Computed values

cubic rubidium auride (RbAu) in Pm-3m, (1 0 0) face, terminated by half a layer of Au over Rb, from the bulk band edges
functional: HSE06
ionization potential: 4.52 eV

monoclinic AgNH3Br in P21/m, (1 0 0) face, terminated by Br over 2 H
functional: r²SCAN+rVV10
surface energy: 0.31 J/m²

cubic ordered Cd0.75Zn0.25S in P-43m, (1 1 0) face, terminated by S over 2 Cd, from the bulk band edges
functional: r2SCAN
ionization potential: 6.25 eV

monoclinic ZnGa2VO6 (zinc gallium vanadium oxide) in C2/c, (1 1 -1) face, terminated by ZnO over Ga, from the bulk band edges
functional: r²SCAN+U
electron affinity (EA): 4.97 eV

AgGaS2 in Pna21, (100) surface, ending in S over Ag
functional: r2SCAN
surface energy: 0.43 J/m²

tetragonal CaRh2Si2 (calcium rhodium silicide) in I4/mmm, (0 0 1) face, terminated by half a layer of Ca over Si
functional: r2SCAN
work function Φ: 2.42 eV

cubic Be4TeO7 in F-43m, (1 1 0) face, terminated by half a layer of Be2O4 over Be2TeO3
functional: r2SCAN
outward relaxation of surface Be atoms relative to the slab center: -0.22 angstrom
outward relaxation of surface O atoms relative to the slab center: 0.04 angstrom

awaruite (Ni3Fe), dilute Sb dopant
functional: r2SCAN
remark: it replaces Fe; with a chemical potential of -0.51 eV for the replaced atom
enthalpy of solution from the pure element: 0.10 eV

CaMnxTi1−xO3 (x = 0.5) in Pnma, random solid solution
functional: r²SCAN+U
V/N: 10.7 Å³ per atom

Ta5GeB2 in I4/mcm, neutral Ta vacancy, site 4c at 0 0 0, Ta-rich
functional: r2SCAN
E_f (unrelaxed): 3.56 eV
change in total magnetization: 0.0 μ_B

PdTiO4 in I41md, interstitial O, in equilibrium with the phases into which the crystal would decompose
functional: r²SCAN with HSE06 band edges
remark: further charges may be stable
formation energy E_f of the defect with charge 0 for a Fermi level at the top of the valence band: 2.14 eV

hexagonal Ba3IrC3N3 in P63/m, (11-20) face, terminated by N (out of BaN) over Ba, N, C, Ba (out of BaN) and BaCN
functional: r2SCAN
outward relaxation of surface N atoms relative to the slab center: -0.01 angstrom

M'-type yttrium tantalate, yttrium vacancy (V_Y)
functional: r²SCAN with HSE06 band edges
free-to-bound emission linewidth at room temperature (electron capture in charge state -2): 0.77 eV

orthorhombic ZnCu2SiSe2S2 in Fmm2, (1 1 1) face, terminated by half a layer of Zn over Se, from the bulk band edges
functional: r2SCAN
ionization potential: 4.72 eV

cubic ordered Mg0.75Hg0.25Se in P-43m, (2 1 0) face, terminated by Hg (out of MgHg) over Se, half a layer of Mg and Se, from the bulk band edges
functional: r²SCAN+rVV10
electron affinity (EA): 4.30 eV

BaZnP2O7 in P-1, N on O's site, site 2i at 0.27 0.63 0.09, in the growth that favours it most
functional: r²SCAN with HSE06 band edges
formation energy for E_F in the middle of the band gap: 1.33 eV

tetragonal BaCrC (barium chromium carbide) in P4/nmm
functional: r²SCAN+rVV10
formation energy: 0.03 eV per atom

orthorhombic calcium diselenite (CaSe2O5) in Pbca, nitrogen atom occupying an oxygen lattice site (N_O), crystallographic site 8c, frac. coords. [0.24, 0.13, 0.77]
functional: r²SCAN with HSE06 band edges
trap level E_t − E_v (3+/2+): 0.40 eV
trap depth E_c − E_t (3+/2+): 4.50 eV
trap level E_t − E_v (2+/+): 0.50 eV
trap depth E_c − E_t (2+/+): 4.40 eV
trap level E_t − E_v (+/0): 0.94 eV
trap depth E_c − E_t (+/0): 3.96 eV

cubic spinel zinc indate, lithium atom occupying a zinc lattice site (Li_Zn)
functional: HSE06
remark: further charges may be stable
trap level E_t − E_v (0/-): 0.47 eV
trap depth E_c − E_t (0/-): 2.48 eV

La5Ru19P12 in P-62m, (11-20) surface, ending in La over 2 Ru and 2 P
functional: r2SCAN
work function Φ: 3.21 eV

ceria (CeO2) in Fm-3m, C on O's site
functional: HSE06
remark: further charges may be stable
emission bandwidth at room temperature for hole capture by a center of charge -1: 0.50 eV

cubic ScCrF6 (scandium chromium fluoride) in Fm-3m, (1 1 1) face, terminated by half a layer of Cr over 3 F
functional: r²SCAN+U
sphere-integrated magnetisation of the outermost chromium atoms: 2.33 μ_B

monoclinic FeRuO4 (iron ruthenium oxide) in P21/c, (1 0 -1) face, terminated by 2 O over FeRu, from the bulk band edges
functional: HSE06
ionization potential: 8.17 eV

orthorhombic ordered Cd0.5Zn0.5O in Pna21, cadmium vacancy (V_Cd)
functional: HSE06
trap level E_t − E_v (2+/+): 0.01 eV
trap depth E_c − E_t (2+/+): 1.59 eV
trap level E_t − E_v (-/2-): 1.00 eV
trap depth E_c − E_t (-/2-): 0.60 eV